First-principles data

compound  space group  theory  magnetic moment [μB/atom]
ordered SrTe0.5S0.5  #166  r2SCAN+rVV10  0.00
cesium zirconate  #63  r2SCAN  0.00
orthorhombic perovskite sodium tantalate  #62  HSE06  0.00
Ta3SiB4  Pmmm  PBEsol  0.00
boron monoselenide  #36  r2SCAN+D4  0.00
WTiC2  #187  r2SCAN  0.00
Ga2RuLa6  #189  r2SCAN  0.00
Zr2N2Po  #139  r2SCAN  0.00